formula  symmetry  functional  result
CsNaFe2I8  P-3  r²SCAN+U+rVV10 shifted to the HSE06 gap  refractive index at 589 nm (E ⊥ c) 2.38; index of refraction for c-polarized light (589 nm) 2.37
C20H13BrO2S  #2  r²SCAN+rVV10 shifted to the HSE06 gap  refractive index at 589 nm in a direction 36° from the a axis 1.73; index of refraction at 23° to the b-axis for a wavelength of 589 nm 1.92; refractive index at 40° from [001] at a wavelength of 589 nm 2.34
Cu3ZnF8  #1  r²SCAN shifted to the HSE06 gap  index of refraction at 30° to the b-axis for a wavelength of 589 nm 1.50; refractive index at 589 nm in a direction 28° from the a axis 1.60; refractive index at 10° from [001] at a wavelength of 589 nm 1.62
C16H14F3NO3  #2  r²SCAN+rVV10 shifted to the HSE06 gap  refractive index at 589 nm in a direction 51° from the a axis 1.53; index of refraction at 40° to the b-axis for a wavelength of 589 nm 1.80; refractive index at 13° from [001] at a wavelength of 589 nm 1.82
ordered Cs0.4K0.6H  #12  r²SCAN+rVV10 shifted to the HSE06 gap  n (λ = 589 nm, E nearly ⊥ ab) 1.69; refractive index at 589 nm in a direction 3° from the a axis 1.69; refractive index nb at 589 nm 1.70
EuYbH2Br2  #99  r²SCAN shifted to the HSE06 gap  refractive index at 589 nm (E ⊥ c) 2.20; index of refraction for c-polarized light (589 nm) 2.13
C26H39Cl2N2O4Y  C2  r²SCAN+rVV10 shifted to the HSE06 gap  refractive index at 589 nm in a direction 32° from the a axis 1.61; refractive index at 27° from [001] at a wavelength of 589 nm 1.74; refractive index nb at 589 nm 1.77
AgBrF3  #1  r²SCAN+rVV10 shifted to the HSE06 gap  index of refraction at 35° to the b-axis for a wavelength of 589 nm 2.64; refractive index at 589 nm in a direction 43° from the a axis 1.76; refractive index at 5° from [001] at a wavelength of 589 nm 2.70
MgSnGe2O6  #15  r²SCAN shifted to the HSE06 gap  refractive index nb at 589 nm 1.92; refractive index at 589 nm in a direction 26° from the a axis 1.94; refractive index at 45° from [001] at a wavelength of 589 nm 1.99
Cs3FeBr5  I4/mcm  r²SCAN+U+rVV10 shifted to the HSE06 gap  refractive index at 589 nm (E ⊥ c) 1.76; index of refraction for c-polarized light (589 nm) 1.75
KAgYBr5  C2/c  r²SCAN+rVV10 shifted to the HSE06 gap  refractive index at 589 nm in a direction 35° from the a axis 1.85; refractive index at 53° from [001] at a wavelength of 589 nm 1.89; refractive index nb at 589 nm 1.89
PtHI  Ama2  r²SCAN+rVV10 shifted to the HSE06 gap  index of refraction for a-polarized light (589 nm) 4.17; refractive index nb at 589 nm 3.39; index of refraction for c-polarized light (589 nm) 2.36